With r2SCAN+D3(BJ), we obtain for Cu2CdCl4 (P-42m) (on the lattice of Cu2ZnCl4) (remark: without LO-TO splitting) an ω_max(Γ) of 302 1/cm.
Calculations on Mg2LaInSi (I4mm) with PBEsol (remark: without LO-TO splitting) yield an ω_max(Γ) of 307 1/cm.
With r2SCAN+D3(BJ), we obtain for Mo2W2Se7S (Cm) (remark: without LO-TO splitting) an ω_max(Γ) of 413 1/cm.
Calculations on CaSeS (Cmcm) with rev-vdW-DF2 (remark: without LO-TO splitting) yield an ω_max(Γ) of 340 1/cm.